Relaxed structures from a DFT study of interstitial O near the interface of orthorhombic Hf0.5Zr0.5O2(100) on amorphous Al2O3

They can include metastable forms and reference structures, such as a clean host or a free molecule. Learned potentials proposed many of the starting structures, and made any amorphous part.

A periodic cell (Al54Hf25O182Zr25, charge -2), relaxed in HSE06:
286
Lattice="11.3069 0 0 0.0483 11.343 0 0 0 24.4208" pbc="T T T"
O 7.11 3.955 0.029
O 6.195 1.602 0.081
O 3.613 8.173 0.115
O 7.547 8.664 0.109
O 4.47 10.793 0.101
O 1.367 3.383 0.168
O 4.702 4.497 0.23
O 8.622 6.095 0.168
O 10.079 10.061 0.4
O 9.016 2.188 0.537
O 11.131 6.444 0.523
O 1.797 10.98 0.524
Zr 6.413 11.113 0.932
Zr 1.91 1.631 1.127
Zr 8.867 4.239 1.148
Zr 4.143 6.388 1.059
Zr 11.106 8.299 1.225
Hf 1.076 5.058 1.426
Hf 5.539 3.045 1.462
Hf 7.558 7.202 1.504
Hf 3.247 9.732 1.456
Hf 9.877 0.606 1.555
O 3.776 1.837 1.792
O 8.151 10.96 1.956
O 10.645 4.061 2.086
O 1.537 8.609 2.074
O 5.931 6.174 2.232
O 9.453 7.918 2.418
O 0.42 1.141 2.486
O 2.802 5.643 2.525
O 5.092 10.214 2.454
O 7.307 3.414 2.55
O 6.053 1.224 2.697
O 3.858 8.003 2.728
O 1.625 3.404 2.786
O 8.368 5.667 2.795
O 10.549 10.293 2.888
O 0.389 6.419 3.092
O 7.103 8.549 3.087
O 2.653 10.954 3.107
O 9.405 1.774 3.215
O 4.884 3.953 3.208
Zr 4.351 0.637 3.722
Zr 8.791 9.65 3.708
Zr 11.151 2.888 3.781
Zr 2.117 7.434 3.791
Zr 6.595 5.13 3.865
Hf 7.568 1.843 4.074
Hf 3.079 4.087 4.114
Hf 9.893 6.367 4.075
Hf 5.335 8.655 4.082
Hf 0.809 10.895 4.107
O 3.201 2.028 4.619
O 7.748 11.124 4.623
O 10.031 4.341 4.663
O 5.463 6.624 4.691
O 0.971 8.865 4.656
O 0.163 1.284 5.114
O 2.425 5.832 5.117
O 9.232 8.103 5.08
O 4.703 10.395 5.098
O 6.952 3.535 5.169
O 5.823 1.297 5.368
O 1.334 3.549 5.408
O 8.116 5.827 5.368
O 3.573 8.127 5.375
O 10.406 10.366 5.462
O 8.858 2.032 5.818
O 4.368 4.31 5.822
O 11.147 6.58 5.8
O 6.653 8.87 5.768
O 2.116 11.103 5.812
Zr 1.955 1.789 6.41
Zr 8.766 4.084 6.414
Zr 4.245 6.37 6.409
Zr 11.016 8.632 6.427
Zr 6.525 10.903 6.393
Hf 9.979 0.61 6.74
Hf 5.505 2.88 6.744
Hf 0.981 5.151 6.728
Hf 7.784 7.425 6.703
Hf 3.267 9.705 6.738
O 6.099 6.263 7.229
O 3.786 1.743 7.293
O 10.598 4 7.294
O 1.543 8.614 7.308
O 8.317 10.833 7.316
O 0.462 1.116 7.708
O 7.273 3.424 7.734
O 2.75 5.681 7.691
O 9.536 7.95 7.753
O 5.054 10.221 7.758
O 6.148 1.168 8.03
O 8.471 5.677 7.971
O 3.917 7.968 7.987
O 1.623 3.401 8.059
O 10.635 10.206 8.065
O 0.41 6.309 8.432
O 7.171 8.529 8.394
O 9.419 1.79 8.464
O 4.917 3.993 8.474
O 2.693 10.835 8.473
Zr 4.397 0.594 9.046
Zr 6.665 5.165 9.001
Zr 2.152 7.388 9.022
Zr 11.126 2.865 9.056
Zr 8.818 9.7 9.135
Hf 0.842 10.796 9.308
Hf 7.632 1.855 9.422
Hf 3.127 3.994 9.384
Hf 9.926 6.374 9.364
Hf 5.413 8.588 9.395
O 5.416 6.546 9.79
O 0.973 8.812 9.941
O 3.207 1.967 9.957
O 10.066 4.35 9.97
O 7.729 11.201 9.961
O 2.501 5.74 10.222
O 0.232 1.188 10.257
O 7.077 3.61 10.306
O 9.376 8.099 10.404
O 4.777 10.344 10.419
O 8.103 5.903 10.534
O 3.557 8.074 10.634
O 5.753 1.373 10.705
O 1.313 3.492 10.732
O 10.282 10.435 10.662
O 6.934 8.935 10.9
O 8.919 2.017 11.155
O 4.398 4.228 11.202
O 11.186 6.58 11.154
O 2.15 10.93 11.183
Zr 1.84 1.545 11.545
Zr 4.174 6.289 11.599
Zr 8.628 4.152 11.653
Zr 11.083 8.748 11.692
Zr 6.465 10.87 11.682
Hf 0.845 5.053 11.951
Hf 7.95 7.436 11.969
Hf 9.973 0.571 12.231
Hf 3.379 9.513 12.165
Hf 5.281 2.713 12.254
O 5.979 6.88 12.28
O 10.445 4.134 12.642
O 2.486 5.827 12.73
O 3.346 2.006 12.784
O 8.332 10.768 12.767
O 0.327 1.647 12.912
O 7.088 3.322 12.936
O 1.506 8.449 12.87
O 5.274 9.662 12.909
O 11.192 10.375 13.046
O 8.309 5.692 13.071
O 9.748 8.023 13.111
O 5.864 0.89 13.217
O 3.878 7.643 13.303
O 1.345 3.846 13.849
Al 5.619 7.877 13.825
O 7.403 8.241 13.848
O 9.382 1.995 13.938
Al 10.929 2.989 13.931
O 2.847 10.362 13.945
Al 2.252 7.073 14.054
Al 2.88 2.95 14.204
O 4.473 3.739 14.15
Al 8.287 9.738 14.223
Al 1.115 9.792 14.289
Al 7.857 2.726 14.387
O 0.485 6.287 14.394
Al 7.735 5.833 14.73
O 5.961 6.093 14.748
Al 10.396 7.374 14.671
Al 5.983 0.408 14.901
Al 4.566 5.126 15.213
O 2.437 8.32 15.342
O 0.045 8.668 15.321
O 7.135 10.501 15.345
O 8.074 4.185 15.391
Al 1.033 4.887 15.408
O 2.824 5.637 15.372
Al 3.797 9.691 15.356
O 6.851 1.83 15.495
O 5.197 8.523 15.467
O 9.445 10.059 15.474
O 2.273 2.314 15.634
O 10.807 3.888 15.568
O 9.054 6.683 15.67
O 0.87 11.034 15.697
O 4.598 0.001 15.823
Al 1.669 1.014 16.544
Al 10.948 9.992 16.502
Al 9.362 4.016 16.617
Al 8.291 10.371 16.819
Al 6.193 8.24 16.925
O 4.542 4.897 16.975
O 3.105 9.929 16.98
Al 2.134 8.539 17.085
Al 7.327 1.988 17.179
O 9.085 2.341 17.189
O 1.187 5.216 17.234
O 7.924 8.666 17.29
O 6.714 6.513 17.358
Al 2.97 5.593 17.487
Al 8.596 6.924 17.609
Al 4.269 11.094 17.578
O 9.883 10.911 17.677
O 7.378 0.326 17.772
O 0.493 1.494 17.796
O 0.636 9.129 17.844
O 2.822 0.858 17.892
O 6.503 3.238 17.94
Al 6.052 4.901 17.892
O 3.076 7.299 17.866
O 5.403 9.441 17.918
O 8.925 5.085 17.951
Al 10.135 1.243 18.14
O 10.316 7.087 18.319
Al 0.239 5.82 18.618
O 5.091 0.33 19.006
Al 1.649 1.105 19.215
O 3.092 5.287 19.327
Al 11.326 8.314 19.318
Al 6.911 0.071 19.468
O 1.193 6.967 19.546
Al 4.987 9.178 19.572
O 10.81 4.674 19.739
O 5.888 4.965 19.653
O 7.964 6.811 19.747
O 10.113 2.04 19.764
O 1.633 2.823 19.846
Al 3.047 7.201 19.778
Al 9.015 5.141 19.93
O 4.978 7.455 19.889
O 3.225 9.169 19.883
O 0.55 11.211 20.05
O 8.654 0.108 20.244
O 9.832 8.886 20.173
O 4.435 2.841 20.339
O 8.119 3.685 20.329
Al 3.02 3.853 20.288
O 6.755 1.63 20.368
Al 11.308 3.143 20.409
Al 6.264 3.388 20.421
Al 6.306 6.468 20.362
O 6.357 10 20.361
O 2.804 0.522 20.516
Al 4.484 1.087 20.458
Al 8.54 1.928 20.671
Al 10.228 10.594 20.662
Al 2.056 10.231 20.753
O 0.829 8.931 20.986
Al 8.895 7.686 21.143
O 9.329 5.983 21.558
O 3.045 7.143 21.834
O 5.014 0.309 21.995
O 2.484 4.279 21.977
O 7.741 8.716 22.044
O 0.146 2.737 22.129
O 6.422 6.268 22.099
Al 6.324 10.289 22.104
O 6.184 3.557 22.256
O 8.681 2.071 22.442
Al 0.255 8.112 22.411
O 2.78 10.086 22.434
O 10.298 10.533 22.429
O 0.462 6.352 22.463
O 5.3 8.896 22.593
Al 2.116 5.892 22.669
Al 3.596 8.544 22.8
Al 1.731 2.956 22.912
O 9.856 7.965 22.922
Al 3.631 0.137 23.098
Al 6.597 7.789 23.128
Al 7.204 2.521 23.34
Al 10.052 5.993 23.29
O 2.693 1.586 23.384
Al 10.143 2.459 23.446
Al 6.046 4.999 23.409
Al 8.849 9.571 23.409
O 7.413 10.851 23.415
O 10.028 4.22 23.786
O 0.804 8.92 23.844
Al 0.236 10.661 23.824
O 11.126 1.077 24.231
O 5.918 6.691 24.347
O 2.42 5.824 24.395

A periodic cell (Al54Hf25O182Zr25, charge -2), relaxed in HSE06:
286
Lattice="11.3069 0 0 0.0483 11.343 0 0 0 24.4208" pbc="T T T"
O 7.112 3.958 0.024
O 6.207 1.597 0.084
O 1.37 3.394 0.145
O 3.623 8.18 0.114
O 7.513 8.685 0.133
O 4.473 10.804 0.099
O 4.7 4.491 0.225
O 8.621 6.099 0.174
O 10.083 10.065 0.431
O 8.999 2.184 0.505
O 11.133 6.439 0.528
O 1.794 10.993 0.541
Zr 6.419 11.101 0.923
Zr 1.91 1.645 1.117
Zr 8.867 4.239 1.143
Zr 4.142 6.388 1.05
Zr 11.106 8.292 1.235
Hf 1.081 5.057 1.412
Hf 5.54 3.04 1.456
Hf 7.553 7.204 1.507
Hf 3.247 9.738 1.452
Hf 9.876 0.616 1.556
O 3.775 1.838 1.792
O 8.151 10.972 1.965
O 10.65 4.052 2.074
O 1.539 8.614 2.078
O 5.929 6.177 2.232
O 9.452 7.921 2.426
O 0.423 1.148 2.486
O 7.308 3.415 2.545
O 2.802 5.646 2.516
O 5.093 10.215 2.454
O 6.051 1.227 2.703
O 3.86 8.005 2.726
O 1.63 3.407 2.78
O 8.371 5.666 2.798
O 10.544 10.308 2.904
O 0.388 6.424 3.091
O 7.104 8.55 3.092
O 2.658 10.948 3.118
O 9.404 1.788 3.21
O 4.887 3.954 3.205
Zr 4.351 0.638 3.722
Zr 8.79 9.654 3.71
Zr 11.157 2.892 3.777
Zr 2.119 7.439 3.787
Zr 6.596 5.13 3.861
Hf 7.567 1.844 4.071
Hf 3.083 4.09 4.11
Hf 9.895 6.371 4.076
Hf 5.333 8.659 4.079
Hf 0.812 10.899 4.109
O 3.204 2.032 4.621
O 7.753 11.128 4.628
O 10.04 4.345 4.664
O 5.468 6.627 4.69
O 0.97 8.867 4.658
O 0.167 1.291 5.118
O 2.431 5.834 5.11
O 9.236 8.108 5.088
O 4.708 10.398 5.104
O 6.957 3.535 5.167
O 5.829 1.299 5.374
O 1.339 3.553 5.41
O 8.122 5.827 5.37
O 3.574 8.132 5.37
O 10.414 10.373 5.474
O 8.865 2.034 5.821
O 4.373 4.311 5.821
O 11.151 6.584 5.806
O 6.657 8.872 5.771
O 2.119 11.108 5.819
Zr 1.959 1.792 6.411
Zr 8.772 4.083 6.412
Zr 4.251 6.375 6.403
Zr 11.022 8.638 6.43
Zr 6.534 10.904 6.395
Hf 9.988 0.617 6.748
Hf 5.506 2.883 6.741
Hf 0.983 5.155 6.728
Hf 7.792 7.426 6.701
Hf 3.277 9.71 6.737
O 6.109 6.264 7.225
O 3.791 1.74 7.294
O 10.602 4.004 7.303
O 1.549 8.619 7.308
O 8.325 10.84 7.323
O 0.471 1.122 7.72
O 7.275 3.426 7.732
O 2.751 5.689 7.681
O 9.546 7.951 7.765
O 5.066 10.224 7.768
O 6.152 1.172 8.038
O 8.481 5.678 7.978
O 3.93 7.97 7.972
O 1.628 3.409 8.068
O 10.641 10.211 8.075
O 7.187 8.533 8.39
O 9.426 1.804 8.474
O 4.921 3.995 8.477
O 0.414 6.305 8.45
O 2.705 10.828 8.478
Zr 4.401 0.6 9.05
Zr 6.67 5.163 9
Zr 2.159 7.398 9.012
Zr 11.134 2.876 9.063
Zr 8.833 9.694 9.135
Hf 0.851 10.795 9.323
Hf 7.633 1.858 9.42
Hf 3.131 4.004 9.388
Hf 9.927 6.375 9.372
Hf 5.425 8.588 9.382
O 5.424 6.549 9.777
O 3.207 1.976 9.947
O 0.968 8.804 9.948
O 10.082 4.356 10
O 7.751 11.2 9.959
O 2.529 5.758 10.208
O 0.221 1.198 10.273
O 7.099 3.611 10.306
O 9.379 8.098 10.428
O 4.793 10.347 10.437
O 8.107 5.896 10.537
O 3.574 8.085 10.603
O 5.764 1.375 10.715
O 10.319 10.429 10.675
O 1.322 3.518 10.76
O 6.939 8.922 10.892
O 8.915 2.011 11.175
O 4.417 4.227 11.215
O 11.166 6.588 11.2
O 2.156 10.944 11.16
Zr 1.851 1.564 11.539
Zr 4.165 6.285 11.581
Zr 8.633 4.148 11.669
Zr 11.077 8.748 11.714
Zr 6.521 10.862 11.69
Hf 0.803 5.061 12.007
Hf 7.934 7.412 11.972
Hf 3.455 9.542 12.099
Hf 9.999 0.595 12.217
Hf 5.282 2.701 12.271
O 5.978 6.854 12.26
O 10.45 4.101 12.691
O 2.469 5.832 12.729
O 8.412 10.704 12.726
O 3.364 2.011 12.756
O 1.539 8.525 12.818
O 0.352 1.66 12.921
O 7.094 3.32 12.948
O 5.327 9.653 12.913
O 8.319 5.689 13.076
O 11.206 10.376 13.09
O 5.924 0.869 13.217
O 9.731 8.144 13.232
O 3.88 7.662 13.252
Al 5.611 7.85 13.818
O 2.958 10.509 13.848
O 7.382 8.174 13.852
O 9.4 1.97 13.965
Al 10.949 2.97 14.001
O 1.366 3.83 14
Al 2.237 7.122 14.005
Al 8.487 9.549 14.115
O 4.406 3.698 14.224
Al 1.289 9.917 14.17
Al 2.859 2.811 14.268
O 0.417 6.381 14.318
Al 7.872 2.723 14.4
Al 7.714 5.838 14.736
O 5.92 6.078 14.734
Al 6.12 0.346 14.884
Al 10.349 7.539 14.95
Al 4.501 5.139 15.202
O 2.402 8.506 15.157
O 7.443 10.547 15.22
Al 3.835 9.747 15.291
O 8.045 4.186 15.396
Al 0.95 5.019 15.393
O 2.788 5.78 15.364
O 2.278 1.824 15.475
O 6.868 1.815 15.491
O 5.18 8.518 15.455
O 9.556 9.379 15.508
O 10.768 3.941 15.594
O 0.746 10.804 15.651
O 8.986 6.645 15.755
O 4.823 11.237 15.85
O 0.231 8.18 16.098
Al 1.759 0.636 16.575
Al 9.319 4.041 16.637
Al 10.944 9.81 16.646
O 2.921 10.105 16.816
Al 8.275 10.258 16.779
Al 1.901 8.596 16.931
O 4.455 4.913 16.966
Al 6.079 8.177 16.967
Al 7.316 1.952 17.18
O 9.074 2.34 17.186
O 1.142 5.264 17.221
Al 2.91 5.701 17.445
O 6.631 6.475 17.388
O 7.784 8.647 17.365
O 9.8 10.915 17.482
Al 4.275 11.039 17.584
O 7.332 0.263 17.735
Al 8.527 6.917 17.671
O 0.529 1.26 17.763
O 2.947 7.425 17.778
O 6.471 3.219 17.905
Al 5.964 4.864 17.89
O 5.219 9.391 17.894
O 2.906 0.876 17.96
O 8.911 5.095 17.991
Al 10.145 1.211 18.082
O 0.694 9.375 18.115
O 10.264 7.142 18.399
Al 0.202 5.874 18.619
O 5.091 0.219 19.06
Al 1.663 1.11 19.222
O 3.081 5.356 19.28
Al 11.326 8.355 19.396
Al 6.939 0.05 19.458
O 1.173 6.992 19.568
Al 4.969 9.231 19.602
O 10.127 2.077 19.687
O 5.854 4.949 19.656
O 7.926 6.824 19.746
Al 3.011 7.274 19.729
O 1.631 2.856 19.774
O 10.81 4.706 19.75
O 4.949 7.48 19.845
Al 9.012 5.155 19.937
O 3.215 9.208 19.929
O 8.699 0.132 20.19
Al 3.024 3.892 20.225
O 9.813 8.924 20.226
O 0.539 11.286 20.173
O 6.775 1.63 20.318
O 4.429 2.845 20.311
O 8.112 3.701 20.329
Al 6.257 6.471 20.342
O 6.425 9.955 20.35
Al 4.474 1.087 20.444
Al 11.317 3.161 20.378
Al 6.262 3.382 20.429
O 2.796 0.555 20.562
Al 8.561 1.951 20.625
Al 10.239 10.619 20.723
Al 2.032 10.265 20.79
O 0.811 8.957 21.043
Al 8.868 7.699 21.134
O 9.309 6.009 21.562
O 3.033 7.165 21.834
O 2.487 4.29 21.935
O 5.035 0.3 21.973
O 0.16 2.744 22.101
O 6.378 6.267 22.083
O 7.74 8.704 22.078
Al 6.341 10.278 22.093
O 6.193 3.531 22.259
O 8.701 2.07 22.406
Al 0.248 8.111 22.449
O 0.453 6.352 22.47
O 2.773 10.107 22.462
O 10.268 10.542 22.48
Al 2.116 5.898 22.647
O 5.293 8.901 22.577
Al 3.585 8.556 22.796
Al 1.748 2.964 22.886
O 9.856 7.967 22.975
Al 3.651 0.153 23.085
Al 6.576 7.783 23.128
Al 10.043 6.002 23.292
O 2.712 1.602 23.388
Al 7.241 2.509 23.351
Al 10.155 2.462 23.422
Al 6.039 4.984 23.397
Al 8.849 9.567 23.436
O 7.419 10.855 23.41
O 10.02 4.222 23.773
Al 0.238 10.666 23.848
O 0.81 8.928 23.87
O 11.133 1.091 24.233
O 5.925 6.68 24.346
O 2.425 5.828 24.379

A periodic cell (Al54Hf25O182Zr25, charge +1, net moment 1 μB), relaxed in HSE06:
286
Lattice="11.3069 0 0 0.0483 11.343 0 0 0 24.4208" pbc="T T T"
O 7.147 4.027 0.01
O 2.344 5.873 0.015
O 6.213 1.647 0.083
O 3.639 8.169 0.126
O 7.616 8.63 0.087
O 4.476 10.808 0.103
O 1.393 3.387 0.182
O 4.696 4.531 0.213
O 8.81 6.14 0.248
O 10.071 10.109 0.382
O 9.007 2.191 0.523
O 11.02 6.474 0.473
O 1.79 10.972 0.523
Zr 6.414 11.157 0.94
Zr 1.914 1.619 1.128
Zr 4.161 6.396 1.078
Zr 8.878 4.205 1.177
Zr 11.075 8.483 1.313
Hf 9.873 0.635 1.55
Hf 5.524 3.064 1.463
Hf 1.098 5.028 1.48
Hf 7.553 7.236 1.543
Hf 3.264 9.74 1.464
O 3.777 1.859 1.793
O 8.162 10.967 1.967
O 10.654 4.062 2.091
O 1.545 8.622 2.08
O 5.915 6.214 2.254
O 9.456 7.92 2.441
O 0.412 1.144 2.497
O 7.301 3.421 2.543
O 2.819 5.643 2.538
O 5.098 10.228 2.463
O 6.048 1.241 2.693
O 3.851 8.018 2.742
O 1.622 3.419 2.799
O 8.353 5.675 2.799
O 10.596 10.229 2.833
O 0.383 6.414 3.071
O 7.11 8.559 3.1
O 2.654 10.973 3.101
O 9.399 1.78 3.216
O 4.885 3.967 3.212
Zr 4.352 0.647 3.73
Zr 8.801 9.673 3.729
Zr 11.147 2.891 3.806
Zr 2.113 7.435 3.801
Zr 6.584 5.143 3.879
Hf 7.557 1.851 4.079
Hf 3.085 4.092 4.136
Hf 9.885 6.371 4.086
Hf 5.327 8.664 4.1
Hf 0.821 10.905 4.11
O 3.193 2.033 4.63
O 7.73 11.129 4.628
O 10.02 4.348 4.667
O 5.458 6.634 4.712
O 0.96 8.871 4.653
O 0.156 1.288 5.127
O 2.413 5.837 5.122
O 9.217 8.112 5.091
O 4.691 10.405 5.115
O 6.942 3.544 5.175
O 5.814 1.307 5.369
O 1.321 3.554 5.416
O 8.105 5.84 5.382
O 3.563 8.136 5.386
O 10.372 10.383 5.416
O 8.85 2.045 5.816
O 4.361 4.319 5.831
O 11.137 6.593 5.798
O 6.635 8.879 5.794
O 2.096 11.101 5.823
Zr 1.946 1.796 6.422
Zr 8.744 4.094 6.421
Zr 4.225 6.38 6.42
Zr 11.001 8.645 6.409
Zr 6.502 10.912 6.401
Hf 9.97 0.627 6.732
Hf 5.489 2.883 6.749
Hf 0.957 5.156 6.733
Hf 7.761 7.435 6.723
Hf 3.25 9.706 6.757
O 3.775 1.74 7.305
O 10.573 4.006 7.305
O 6.077 6.287 7.253
O 1.521 8.613 7.306
O 8.308 10.843 7.314
O 0.447 1.127 7.728
O 2.723 5.684 7.693
O 7.255 3.428 7.751
O 9.522 7.971 7.768
O 5.041 10.22 7.794
O 6.131 1.166 8.033
O 8.447 5.689 7.987
O 3.886 7.973 8.009
O 10.639 10.219 8.03
O 1.599 3.405 8.055
O 0.374 6.316 8.448
O 9.396 1.79 8.473
O 4.896 4.003 8.473
O 7.165 8.538 8.453
O 2.679 10.829 8.503
Zr 6.625 5.175 9.009
Zr 2.116 7.392 9.017
Zr 4.381 0.591 9.059
Zr 11.1 2.879 9.054
Zr 8.837 9.731 9.095
Hf 0.813 10.819 9.31
Hf 7.595 1.864 9.419
Hf 3.101 4.005 9.368
Hf 9.881 6.41 9.365
Hf 5.383 8.593 9.415
O 5.375 6.551 9.819
O 3.183 1.969 9.945
O 10.08 4.396 10.002
O 0.945 8.822 9.95
O 7.708 11.187 9.98
O 2.464 5.743 10.209
O 0.191 1.204 10.291
O 7.023 3.613 10.33
O 9.3 8.137 10.441
O 8.057 5.915 10.537
O 4.725 10.345 10.504
O 10.298 10.442 10.625
O 5.732 1.361 10.711
O 1.293 3.494 10.717
O 3.523 8.07 10.678
O 6.77 8.916 11.009
O 8.88 2.059 11.139
O 4.36 4.233 11.201
O 11.116 6.638 11.192
O 2.095 10.932 11.238
Zr 1.851 1.578 11.536
Zr 8.599 4.191 11.65
Zr 4.118 6.27 11.61
Zr 11.05 8.767 11.672
Zr 6.475 10.879 11.709
Hf 0.758 5.05 11.901
Hf 7.876 7.441 11.975
Hf 3.361 9.526 12.141
Hf 9.952 0.648 12.16
Hf 5.311 2.745 12.242
O 5.904 6.843 12.33
O 10.413 4.124 12.654
O 2.372 5.886 12.678
O 8.393 10.714 12.698
O 3.379 1.99 12.775
O 0.35 1.645 12.926
O 1.477 8.543 12.896
O 7.095 3.398 12.954
O 8.317 5.742 13.08
O 11.073 10.423 13.066
O 6.041 0.942 13.214
O 9.696 8.172 13.208
O 5.149 9.811 13.172
O 3.81 7.673 13.433
O 7.357 8.256 13.832
O 9.391 1.992 13.909
Al 10.938 2.989 13.94
O 1.341 3.873 13.853
Al 5.61 7.772 13.902
Al 2.148 7.054 14.006
O 2.825 10.397 13.966
O 4.456 3.794 14.095
Al 8.561 9.568 14.101
Al 1.104 10.12 14.145
Al 2.887 2.965 14.177
Al 7.901 2.784 14.379
O 0.351 6.348 14.425
Al 7.753 5.84 14.751
O 5.966 6.09 14.793
Al 10.317 7.53 14.816
Al 6.31 0.42 14.865
Al 4.192 9.934 15.042
Al 4.538 5.137 15.204
O 7.619 10.606 15.242
O 2.807 5.707 15.317
O 0.539 8.675 15.316
O 8.116 4.214 15.403
Al 0.991 4.945 15.394
O 6.943 1.895 15.513
O 5.261 8.527 15.492
O 9.711 9.322 15.539
O 2.364 2.281 15.617
O 10.823 3.872 15.583
O 1.789 8.041 15.583
O 0.781 11.145 15.635
O 9.019 6.686 15.735
O 4.924 0.024 15.8
Al 1.671 1.045 16.528
Al 9.384 4.029 16.639
O 3.219 9.913 16.566
Al 11.089 10.005 16.577
Al 8.361 10.273 16.836
O 4.502 4.857 16.957
Al 6.145 8.179 16.995
Al 7.351 1.978 17.208
O 9.099 2.365 17.231
O 1.201 5.232 17.221
Al 2.337 8.648 17.265
O 6.681 6.478 17.408
O 7.855 8.657 17.365
Al 2.967 5.592 17.503
Al 4.333 11.028 17.491
O 9.908 10.953 17.497
O 7.408 0.277 17.734
Al 8.582 6.926 17.666
O 2.79 0.658 17.849
O 0.516 1.501 17.796
Al 6.003 4.868 17.903
O 3.221 7.296 17.851
O 0.764 9.219 17.881
O 5.32 9.418 17.922
O 6.505 3.222 17.968
O 8.992 5.107 17.98
Al 10.151 1.266 18.144
O 10.364 7.162 18.262
Al 0.239 5.848 18.59
O 5.103 0.342 18.945
Al 1.674 1.08 19.203
O 3.106 5.292 19.338
Al 0.061 8.338 19.327
Al 6.923 0.074 19.431
O 1.245 6.996 19.479
Al 4.98 9.201 19.597
O 10.855 4.704 19.748
O 5.88 4.971 19.665
O 7.993 6.827 19.721
O 10.152 2.059 19.768
O 1.673 2.809 19.827
Al 3.089 7.171 19.799
O 3.186 9.177 19.765
Al 9.04 5.124 19.925
O 4.989 7.484 19.939
O 0.561 11.196 20.027
O 9.856 8.911 20.14
O 8.702 0.123 20.16
O 4.454 2.832 20.326
O 8.13 3.682 20.317
Al 3.045 3.848 20.298
O 6.357 10.025 20.348
Al 4.513 1.075 20.425
O 6.775 1.617 20.352
Al 0.047 3.16 20.399
Al 6.276 3.382 20.409
Al 6.332 6.476 20.353
O 2.829 0.505 20.495
Al 8.562 1.934 20.654
Al 2.067 10.226 20.742
Al 10.245 10.607 20.661
O 0.85 8.918 20.994
Al 8.916 7.713 21.13
O 9.327 5.983 21.535
O 3.053 7.145 21.842
O 5.026 0.309 21.979
O 2.506 4.284 21.989
O 7.742 8.749 22.014
O 0.174 2.752 22.122
O 6.449 6.286 22.094
Al 6.338 10.298 22.1
O 6.197 3.565 22.248
O 8.694 2.067 22.428
Al 0.262 8.125 22.426
O 2.802 10.071 22.416
O 10.314 10.556 22.42
O 0.471 6.358 22.471
O 5.314 8.903 22.598
Al 2.126 5.891 22.687
O 9.851 7.982 22.845
Al 3.619 8.539 22.816
Al 1.75 2.957 22.922
Al 3.648 0.138 23.082
Al 6.621 7.802 23.122
Al 10.074 5.966 23.213
Al 7.232 2.557 23.338
O 2.694 1.573 23.386
Al 10.158 2.465 23.42
Al 6.047 5.012 23.385
Al 8.851 9.579 23.387
O 7.411 10.85 23.433
O 10.024 4.216 23.772
Al 0.247 10.692 23.809
O 0.771 8.92 23.879
O 11.138 1.102 24.232
O 5.992 6.691 24.364
